DFT results

Formula, Space group, Case, Theory, Remark, Result, experiment
PtCu, P-6m2, -, PBE, -, DOS near EF (about ±0.2 eV) 0.429 states/eV per atom; mean Fermi speed 7.422 10⁵ m/s, -
Ag, -, -, GFN1-xTB (tight binding), -, modulus of rigidity (Hill average) 22.85 GPa; E_Hill 64.21 GPa; elastic constant C11 131.0 GPa; elastic constant C12 103.0 GPa; elastic constant C44 31.75 GPa; νH 0.405, "shear modulus 29 GPa (fcc), Young's modulus 76 GPa (fcc), C11 124 GPa (A1, single crystal, 298 K, adiabatic), C12 89.7 GPa (fcc, single crystal, 298 K), C44 46 GPa (fcc, single crystal), Poisson's ratio 0.37 (fcc)"
NiCoRuSi6, P3m1, -, revTPSS, -, DOS near EF (about ±0.2 eV) 0.346 states/eV per atom, -
SnGe, F-43m, at 2 GPa, PBEsol, without LO-TO splitting, highest Γ-point phonon frequency 240 cm^-1, -
Zn5CdS4Se2, P3m1, +1.6% axial strain along [1-100] at fixed cross-section, Stillinger-Weber (force field), -, strain-induced change in total energy 2.147 meV/atom; axial stress under uniaxial loading (tensile positive) 1.996 GPa, -
Ga2InScO6, R3, -, PBEsol, -, formation energy per atom -2.3 eV per atom, -
WTa, Cmmm, uniaxial [100] strain of +1.5%, PBEsol, -, min. optical phonon freq. at Γ (imag. as negative) 140.4 cm^-1, -
PbSrSn2O6, Fm-3m, -, PBE, -, formation energy per atom -1.7 eV per atom, -